beta-NaFeO2-type lithium indium diselenide; r²SCAN+rVV10; G-modulus: 14 GPa; elastic modulus (E): 38 GPa
rhombohedral N2NbTi (No. 166); DFT-r2SCAN; G-modulus: 169 GPa; elastic modulus (E): 429 GPa
tetragonal Al2NdZn2 (No. 139); DFT-r2SCAN; G-modulus: 57 GPa; elastic modulus (E): 140 GPa
hexagonal Ag2Au3Rb (No. 191); DFT-r2SCAN; G-modulus: 25 GPa; elastic modulus (E): 67 GPa